Computed values

With DFT-HSE06, we obtain for BeCo2Si (space group No. 123) a Debye temperature from elastic wave velocities of 742.3 K.
Calculations on Ca2HgO3 (space group No. 164) with MACE-MPA-0 (machine-learned potential) yield a cell volume per atom of 14.5 Å³ per atom.
With DFT-HSE06, we obtain for Tl3WO3F3 (space group No. 146) (under 8 GPa pressure) a calculated lowest direct band-gap energy E_dir of 3.995 eV and a hole eff. mass (directional harmonic avg.) of 1.636 m0.
Calculations on Cu4NiCd (space group No. 123) with DFT-PBEsol yield a DOS near E_F (about ±0.2 eV) of 0.365 states/eV per atom.
With PBEsol+DMFT, we obtain for YCoGeSi (space group No. 63) a largest long-lived d-shell local moment in the paramagnetic state of 0.087 Bohr magnetons, a largest instantaneous d-shell moment m_inst of 1.329 Bohr magnetons and a quasiparticle mass enhancement factor m*/m_b of 1.161.
Calculations on V2P (space group No. 140) with DFT-r2SCAN yield a cell volume per atom of 12.4 Å³ per atom.
Calculations on Mn5Ge (space group P-62m) with DFT-PBEsol yield a bulk modulus B of 283 GPa.
With DFT-PBEsol, we obtain for SrZn2Te3 (space group No. 164) a cell volume per atom of 26.8 Å³ per atom.